{"formula": "clean (0001) facet of Ru", "case": "reaction [C4H9S]* + Ru(PhEt)(Et-chd) → [C4H9S]Ru(PhEt)* + Et-chd (Ru(PhEt)(Et-chd) = (1-ethyl-1,4-cyclohexadiene)(ethylbenzene)ruthenium) at a full inhibitor layer of butanethiol (bound by BuSH → C4H9S* + ½ H2; 5.7 per nm²), 1.57 nm² slab cell, gas phase at 10 Pa", "xc": "transition-state theory on rev-vdW-DF2//r²SCAN+rVV10", "remark": "not checked against measurements; from a constrained structure, not a true saddle; its electronic state is in doubt; the final products' energy is unknown; with estimated vibrations", "log₁₀ of the net reaction rate per surface site (s⁻¹) at 150 °C, side reactions ignored": -83.7, "log₁₀ of the net reaction rate per surface site (s⁻¹) at 250 °C, side reactions ignored": -67.8, "log₁₀ of the net reaction rate per surface site (s⁻¹) at 350 °C, side reactions ignored": -56.9}
{"formula": "amorphous Al₂O₃ surface with an OH density of 7.2 nm⁻²", "case": "reaction Mo(CO)6 → Mo(CO)5* + CO at a full inhibitor layer of iodoethane (bound by EtI + H* → C2H5* + HI; 4.5 per nm²), less one molecule per cell,, 1.11 nm² slab cell, gas phase at 10 Pa", "xc": "transition-state theory on rev-vdW-DF2//r²SCAN+rVV10", "remark": "not checked against measurements; an unconfirmed saddle; one patch of a glass that a learned potential made; the separated products may be too high; the slab has a lower form; with estimated vibrations", "log₁₀ of the net reaction rate per surface site (s⁻¹) at 150 °C, side reactions ignored": -12.4, "log₁₀ of the net reaction rate per surface site (s⁻¹) at 250 °C, side reactions ignored": -10.1, "log₁₀ of the net reaction rate per surface site (s⁻¹) at 350 °C, side reactions ignored": -8.6}
{"formula": "amorphous HfO2 with 6.7 OH per nm²", "case": "reaction O-H* + HfCl4 → O-HfCl3* + HCl at a full inhibitor layer of benzenethiol (bound by PhSH + OH* → C6H5S* + H2O; 4.2 per nm²), less one molecule per cell,, 1.19 nm² cell, gas at 10 Pa", "xc": "transition-state theory on HSE06-D3(BJ)//r²SCAN+rVV10", "remark": "not checked against measurements; a higher saddle may lie on the way; no saddle was found; one patch of a glass that a learned potential made; the products lie above the transition state; with estimated vibrations", "log₁₀ of the net reaction rate per surface site (s⁻¹) at 150 °C, side reactions ignored": -6.0, "log₁₀ of the net reaction rate per surface site (s⁻¹) at 250 °C, side reactions ignored": -2.1, "log₁₀ of the net reaction rate per surface site (s⁻¹) at 350 °C, side reactions ignored": -1.2}
{"formula": "amorphous Si₃N₄, surface groups: 4.3 NH₂/nm² + 4.3 NH/nm²", "case": "reaction N-H* + HfCp(NMe2)3 → N-Hf(C5H5)(NMe2)2* + HNMe2 (HfCp(NMe2)3 = (cyclopentadienyl)tris(dimethylamido)hafnium) at a full inhibitor layer of benzotriazole (bound by benzotriazole + NH2* → C6H4N3* + NH3; 3.4 per nm²), 1.16 nm² slab cell, gas phase at 10 Pa", "xc": "transition-state theory on HSE06-D3(BJ)//r²SCAN+rVV10", "remark": "not checked against measurements; from a constrained structure, not a true saddle; its edge-sharing tetrahedra may be unusually reactive; one patch of a glass that a learned potential made; the final products' energy is unknown; the slab has a lower form; with estimated vibrations", "log₁₀ of the net reaction rate per surface site (s⁻¹) at 150 °C, side reactions ignored": -63.9, "log₁₀ of the net reaction rate per surface site (s⁻¹) at 250 °C, side reactions ignored": -52.5, "log₁₀ of the net reaction rate per surface site (s⁻¹) at 350 °C, side reactions ignored": -44.7}
{"formula": "amorphous SiO₂ surface with an OH density of 4.1 nm⁻²", "case": "reaction O-[C3H9Si]* + MoO2Cl2 → O-MoOCl2(O[C3H9Si])* at a full inhibitor layer of (dimethylamino)trimethylsilane (bound by SiMe3(NMe2) + H* → SiC3H9* + C2H7N; 2.8 per nm²), 1.45 nm² slab cell, gas phase at 10 Pa", "xc": "transition-state theory on r²SCAN+rVV10", "remark": "not checked against measurements; an unconfirmed saddle; one patch of a glass that a learned potential made; the product can fall back, so it assumes a further step that takes 1 s; the slab has a lower form; with estimated vibrations", "log₁₀ of the net reaction rate per surface site (s⁻¹) at 250 °C, side reactions ignored": -11.0, "log₁₀ of the net reaction rate per surface site (s⁻¹) at 400 °C, side reactions ignored": -11.4, "log₁₀ of the net reaction rate per surface site (s⁻¹) at 550 °C, side reactions ignored": -11.8}
{"formula": "clean (110) facet of W", "case": "reaction Mo(C6H6)2 → C12H11Mo* + H* (by C-H scission), 1.13 nm² slab cell, gas phase at 10 Pa", "xc": "transition-state theory on optB88-vdW//r²SCAN+rVV10", "remark": "r2SCAN+rVV10 missed its lab check on sticking probabilities; a structure isn't fully relaxed; assumes that the H is carried off; crowded by its periodic images; the adsorbed molecule has a nearly broken bond", "log₁₀ of the net reaction rate per surface site (s⁻¹) at 150 °C, side reactions ignored": 1.2, "log₁₀ of the net reaction rate per surface site (s⁻¹) at 250 °C, side reactions ignored": 3.6, "log₁₀ of the net reaction rate per surface site (s⁻¹) at 350 °C, side reactions ignored": 4.1, "log₁₀ of the net reaction rate per surface site (s⁻¹) at 450 °C, side reactions ignored": 4.1}
{"formula": "clean (110) facet of Mo", "case": "reaction MoO2Cl2 → MoO2Cl* + Cl* at a full inhibitor layer of trichloro(propyl)silane (bound by Si(nPr)Cl3 → SiC3H7* + 3 Cl*; 2.0 per nm²), less one molecule per cell,, 1.54 nm² slab cell, gas phase at 10 Pa", "xc": "transition-state theory on rev-vdW-DF2//r²SCAN+rVV10", "remark": "not checked against measurements; an unconfirmed saddle; the inhibitors move aside, over an unknown barrier; the product can fall back, so it assumes a further step that takes 1 s; the reference layer relaxed to a lower form; with estimated vibrations", "log₁₀ of the net reaction rate per surface site (s⁻¹) at 250 °C, side reactions ignored": 2.4, "log₁₀ of the net reaction rate per surface site (s⁻¹) at 400 °C, side reactions ignored": 1.9, "log₁₀ of the net reaction rate per surface site (s⁻¹) at 550 °C, side reactions ignored": 1.6}
{"formula": "amorphous TiO₂ surface with an OH density of 4.1 nm⁻²", "case": "reaction O-H* + MoO2Cl2 → O-MoO2Cl* + HCl at a full inhibitor layer of bis(dimethylamino)dimethylsilane (bound by SiMe2(NMe2)2 + H* → SiC4H12N* + C2H7N; 2.0 per nm²), less one molecule per cell,, 1.46 nm² slab cell, gas phase at 10 Pa", "xc": "transition-state theory on HSE06-D3(BJ)//r²SCAN+rVV10", "remark": "not checked against measurements; one patch of a glass that a learned potential made; with estimated vibrations", "log₁₀ of the net reaction rate per surface site (s⁻¹) at 250 °C, side reactions ignored": 3.1, "log₁₀ of the net reaction rate per surface site (s⁻¹) at 400 °C, side reactions ignored": 2.4, "log₁₀ of the net reaction rate per surface site (s⁻¹) at 550 °C, side reactions ignored": 1.9}
{"formula": "clean (111) facet of Cu", "case": "reaction [C6H4N3]* + Hf(NMe2)4 → NMe2* + [C6H4N3]Hf(NMe2)3* (Hf(NMe2)4 = tetrakis(dimethylamido)hafnium) at a full inhibitor layer of benzotriazole (bound by benzotriazole → C6H4N3* + ½ H2; 4.7 per nm²), 1.48 nm² slab cell, gas phase at 10 Pa", "xc": "transition-state theory on optB88-vdW//r²SCAN+rVV10", "remark": "not checked against measurements; a structure isn't fully relaxed; from a constrained structure, not a true saddle; the final products' energy is unknown; with estimated vibrations", "log₁₀ of the net reaction rate per surface site (s⁻¹) at 150 °C, side reactions ignored": -59.4, "log₁₀ of the net reaction rate per surface site (s⁻¹) at 250 °C, side reactions ignored": -49.1, "log₁₀ of the net reaction rate per surface site (s⁻¹) at 350 °C, side reactions ignored": -42.0}
{"formula": "clean (111) facet of Pt", "case": "reaction Hacac → acac* + H* (by O-H scission; Hacac = acetylacetone (enol)), 1.07 nm² slab cell, gas phase at 10 Pa", "xc": "transition-state theory on optB88-vdW//r²SCAN+rVV10", "remark": "r2SCAN+rVV10 missed its lab check on sticking probabilities; assumes that the H is carried off; its electronic state is in doubt", "log₁₀ of the net reaction rate per surface site (s⁻¹) at 150 °C, side reactions ignored": 4.4, "log₁₀ of the net reaction rate per surface site (s⁻¹) at 250 °C, side reactions ignored": 4.3, "log₁₀ of the net reaction rate per surface site (s⁻¹) at 350 °C, side reactions ignored": 4.0, "log₁₀ of the net reaction rate per surface site (s⁻¹) at 450 °C, side reactions ignored": 3.6}
{"formula": "amorphous Ta₂O₅ surface with an OH density of 4.7 nm⁻²", "case": "reaction O-[C4H12NSi]* + Ru(EtCp)2 → O-Ru(EtCp)* + [C4H12NSi]EtCp (Ru(EtCp)2 = bis(ethylcyclopentadienyl)ruthenium) at a full inhibitor layer of bis(dimethylamino)dimethylsilane (bound by SiMe2(NMe2)2 + H* → SiC4H12N* + C2H7N; 3.1 per nm²), less one molecule per cell,, 1.27 nm² slab cell, gas phase at 10 Pa", "xc": "transition-state theory on HSE06-D3(BJ)//r²SCAN+rVV10", "remark": "not checked against measurements; from a constrained structure, not a true saddle; one patch of a glass that a learned potential made; the final products' energy is unknown; the slab has a lower form; with estimated vibrations", "log₁₀ of the net reaction rate per surface site (s⁻¹) at 150 °C, side reactions ignored": -55.6, "log₁₀ of the net reaction rate per surface site (s⁻¹) at 250 °C, side reactions ignored": -45.4, "log₁₀ of the net reaction rate per surface site (s⁻¹) at 350 °C, side reactions ignored": -38.5}
{"formula": "clean (100)-oriented TiN surface", "case": "reaction OctSH → C8H17S* + H* (by S-H scission, with the H going to the surface's N; OctSH = 1-octanethiol), 1.78 nm² slab cell, gas phase at 10 Pa", "xc": "transition-state theory on rev-vdW-DF2//r²SCAN+rVV10", "remark": "this method missed its lab check on sticking probabilities; the product can fall back, so it assumes a further step that takes 1 s", "log₁₀ of the net reaction rate per surface site (s⁻¹) at 150 °C, side reactions ignored": -1.4, "log₁₀ of the net reaction rate per surface site (s⁻¹) at 250 °C, side reactions ignored": -4.1, "log₁₀ of the net reaction rate per surface site (s⁻¹) at 350 °C, side reactions ignored": -6.0, "log₁₀ of the net reaction rate per surface site (s⁻¹) at 450 °C, side reactions ignored": -7.4}
{"formula": "hydroxylated monoclinic ZrO2(-111), with 4.5 bridging OH per nm²", "case": "reaction O-H* + HfCp2Cl2 → O-Hf(C5H5)Cl2* + CpH (HfCp2Cl2 = dichlorobis(cyclopentadienyl)hafnium), 1.33 nm² cell, gas at 10 Pa", "xc": "transition-state theory on r²SCAN+rVV10", "remark": "this method missed its lab check on sticking probabilities; a higher saddle may lie on the way; a lower path may exist; includes a rearrangement of the surface; other bonds change too; with estimated vibrations", "log₁₀ of the net reaction rate per surface site (s⁻¹) at 150 °C, side reactions ignored": -0.7, "log₁₀ of the net reaction rate per surface site (s⁻¹) at 250 °C, side reactions ignored": 1.6, "log₁₀ of the net reaction rate per surface site (s⁻¹) at 350 °C, side reactions ignored": 1.5, "log₁₀ of the net reaction rate per surface site (s⁻¹) at 450 °C, side reactions ignored": 1.0}